DFT results

Within rev-vdW-DF2, CHCHCHCHCH/Ir(111) is found to have a q_Bader(ads) of -0.36 e, a work function change upon adsorption at one adsorbate per 1.03 nm² of -1.00 eV and a highest-frequency harmonic mode of the adsorbate of 3065 cm⁻¹.

Within r2SCAN+rVV10, CdMe2 adsorbed on α-cristobalite SiO2(101) with 4.9 single silanols per nm² (intact molecule, surface coverage 0.61 nm^-2) is found to have a total Bader charge summed over the adsorbate atoms, net of nuclear charge of 0.03 e and a vacuum-level change caused by the adsorbate of -0.10 eV.

atomic Cl on Ru(0001)-(1×1)-H (H in fcc hollows) (0.99 adsorbates per nm²) was studied in r2SCAN+rVV10, where its total Bader charge summed over the adsorbate atoms, net of nuclear charge equals -0.45 e, its adsorption-induced work function change equals -0.01 eV and its absolute net spin population of the adsorbate from Hirshfeld analysis equals 0.00 μ_B.

Si2H6 adsorbed on Mo(110) precovered with 10.7 Si per nm² (1.12 nm² cell) was studied in rev-vdW-DF2, where its q_Bader(ads) equals -0.04 e, its work function change upon adsorption, ΔΦ equals -0.04 eV and its highest-frequency harmonic mode of the adsorbate equals 2155 cm⁻¹.

Ta(NtBu)(NEt2)3 adsorbed on amorphous Al2O3 with 7.2 F per nm² (coverage 0.45 per nm², intact) was studied in r2SCAN+rVV10 (remark: one small patch, and a learned potential made the glass; the surface is metastable, as it has a lower form; a bond of the surface opens), where its total Bader charge summed over the adsorbate atoms, net of nuclear charge equals 0.09 e and its vacuum-level change caused by the adsorbate equals -1.01 eV.

Within r2SCAN+rVV10, EtI adsorbed on Si(100)-(2×1), with one OH and one H on each dimer, and every OH on the same side of the row (intact molecule, surface coverage 0.85 nm^-2) is found to have a total Bader charge summed over the adsorbate atoms, net of nuclear charge of 0.05 e and a vacuum-level change caused by the adsorbate of -0.19 eV.

CH₃C(CH)OH/CoSi₂(110) with mixed Co/Si termination was studied in rev-vdW-DF2, where its q_Bader(ads) equals -0.59 e, its work function change upon adsorption at one adsorbate per 1.21 nm² equals -0.54 eV and its highest-frequency harmonic mode of the adsorbate equals 3223 cm⁻¹.

Within rev-vdW-DF2, CHCHCCH/Cu(111) is found to have a q_Bader(ads) of -0.92 e, a work function change upon adsorption at one adsorbate per 0.9 nm² of -0.65 eV and a highest-frequency harmonic mode of the adsorbate of 2982 cm⁻¹.

Rh(acac)(cod) adsorbed on Rh(111) precovered with 2.5 CH3 per nm² (1.57 nm² cell, acac: acetylacetonate, cod: 1,5-cyclooctadiene) was studied in rev-vdW-DF2 (remark: the layer rearranges into a higher form than its reference, and a lower one may exist; the search may have missed a lower arrangement of the layer), where its q_Bader(ads) equals -0.37 e, its work function change upon adsorption, ΔΦ equals -0.39 eV and its highest-frequency harmonic mode of the adsorbate equals 3024 cm⁻¹.

Within rev-vdW-DF2, Al(C2H5)(EtCp) adsorbed on Al-terminated RuAl(100) is found to have a q_Bader(ads) of -1.06 e, a work function change upon adsorption at one adsorbate per 1.61 nm² of -0.07 eV and a highest-frequency harmonic mode of the adsorbate of 3054 cm⁻¹.

Within r2SCAN+rVV10, atomic N adsorbed on Si0.5Ge0.5(100)-(2×1), with one H on each dimer atom (0.82 adsorbates per nm²) (remark: one random arrangement of the alloy; at best metastable, as a reacted form is lower in r2SCAN+rVV10; a bond of the surface opens) is found to have a total Bader charge summed over the adsorbate atoms, net of nuclear charge of -1.97 e, a vacuum-level change caused by the adsorbate of 0.10 eV and an absolute net spin population of the adsorbate from Hirshfeld analysis of 0.41 μ_B.